DFT results

crystal	space group	functional	result
ZrV6Sn4	R-3m	r²SCAN	average QTAIM atomic volume of Zr 16.2 Å^3; average QTAIM atomic volume of V 12.9 Å^3; average QTAIM atomic volume of Sn 24.4 Å^3
Fe5RuAl6	P2/m	r²SCAN	average QTAIM atomic volume of Fe 17.3 Å^3; average QTAIM atomic volume of Ru 25.5 Å^3; average QTAIM atomic volume of Al 6.3 Å^3
CrCu2F9Tl3	#12	r2SCAN+U	average QTAIM atomic volume of Tl 25.0 Å^3; average QTAIM atomic volume of Cu 10.6 Å^3; average QTAIM atomic volume of Cr 7.5 Å^3; average QTAIM atomic volume of F 12.8 Å^3
FeNiRhZn	#216	r²SCAN	average QTAIM atomic volume of Fe 10.6 Å^3; average QTAIM atomic volume of Ni 12.1 Å^3; average QTAIM atomic volume of Rh 16.6 Å^3; average QTAIM atomic volume of Zn 10.8 Å^3
Br8KRuTl2	#10	r2SCAN+rVV10	average QTAIM atomic volume of K 21.6 Å^3; average QTAIM atomic volume of Tl 25.1 Å^3; average QTAIM atomic volume of Ru 14.6 Å^3; average QTAIM atomic volume of Br 35.0 Å^3
S2SeSr3	#71	r2SCAN+rVV10	average QTAIM atomic volume of Sr 19.1 Å^3; average QTAIM atomic volume of Se 39.7 Å^3; average QTAIM atomic volume of S 36.3 Å^3
PSc4Te3	#65	r²SCAN	average QTAIM atomic volume of Sc 12.1 Å^3; average QTAIM atomic volume of P 30.1 Å^3; average QTAIM atomic volume of Te 37.4 Å^3
Bi6Fe4O24Zn3	#2	r2SCAN+U	average QTAIM atomic volume of Bi 14.0 Å^3; average QTAIM atomic volume of Zn 11.5 Å^3; average QTAIM atomic volume of Fe 7.8 Å^3; average QTAIM atomic volume of O 14.5 Å^3
LaCu6In6	Immm	r²SCAN	average QTAIM atomic volume of La 21.9 Å^3; average QTAIM atomic volume of Cu 14.9 Å^3; average QTAIM atomic volume of In 20.4 Å^3
Ba2AmOsO6	Fm-3m	r²SCAN	average QTAIM atomic volume of Ba 23.1 Å^3; average QTAIM atomic volume of Am 15.9 Å^3; average QTAIM atomic volume of Os 10.8 Å^3; average QTAIM atomic volume of O 13.1 Å^3
BrCe2IO2	#99	r2SCAN+U	average QTAIM atomic volume of Ce 19.4 Å^3; average QTAIM atomic volume of O 13.0 Å^3; average QTAIM atomic volume of I 46.1 Å^3; average QTAIM atomic volume of Br 37.5 Å^3
CoLa4	#141	r²SCAN	average QTAIM atomic volume of La 35.1 Å^3; average QTAIM atomic volume of Co 24.2 Å^3
Au2Bi2Cs3Rb	#6	r2SCAN+rVV10	average QTAIM atomic volume of Cs 41.2 Å^3; average QTAIM atomic volume of Rb 32.3 Å^3; average QTAIM atomic volume of Au 36.3 Å^3; average QTAIM atomic volume of Bi 51.9 Å^3
Cs2NbSe2S	C2/m	r2SCAN+rVV10	average QTAIM atomic volume of Cs 40.2 Å^3; average QTAIM atomic volume of Nb 16.4 Å^3; average QTAIM atomic volume of Se 46.3 Å^3; average QTAIM atomic volume of S 34.0 Å^3
Cs2H4Pd	#136	r2SCAN+rVV10	average QTAIM atomic volume of Cs 39.7 Å^3; average QTAIM atomic volume of Pd 27.0 Å^3; average QTAIM atomic volume of H 11.3 Å^3
Ca4Pt2Sr	#11	r²SCAN	average QTAIM atomic volume of Sr 25.9 Å^3; average QTAIM atomic volume of Ca 20.2 Å^3; average QTAIM atomic volume of Pt 52.4 Å^3